Formula; System; Functional; Remark; Result
H-terminated Si(110) (apart from the reaction site); "band of the antisymmetric deformation of SiH3 bonded to Ge (mixed with the antisymmetric deformation of SiH3 bonded to Si; 2 modes per cell) at the reacting site after the step Si2H6(g) → SiH3* + SiH3* (at two bonded surface atoms (bare Si and bare Ge)), in-plane cell area of 1.3 nm²"; r2SCAN+rVV10; "not checked against measurements; the product may have lower forms"; per-cell infrared absorption intensity for light polarized normal to the surface 4.3 km/mol
hydroxylated (101) face of α-cristobalite SiO₂ with 4.9 OH nm⁻² present as single silanols; "band of the Si-O stretch of O bonded to La and Si (the higher in wavenumber of 2 such; one mode per cell) at the reacting site before the step La-O-H* + HfCl4 → La-O-HfCl3* + HCl (earlier: LaCp3 binds at O-H and loses Cp as CpH, then H2O replaces the grafted group's Cp with OH, releasing CpH (twice)), in-plane cell area of 1.6 nm²"; PBEsol; "not checked against measurements; other bonds also changed, which the equation doesn't show; rough, from few k-points"; total in-plane IR intensity per cell (both components added) 110 km/mol
β-Si₃N₄(0001) surface terminated with 6.0 NH₂ and 6.0 NH per nm²; band of the rock of NH2 bonded to Si (3 modes per cell) at the reacting site after the step N-H* + SiMe3(NMe2) → N-SiMe2(NMe2)* + CH4, in-plane cell area of 1.5 nm²; PBEsol; "not checked against measurements; the product may have lower forms"; per-cell infrared absorption intensity for light polarized normal to the surface 16 km/mol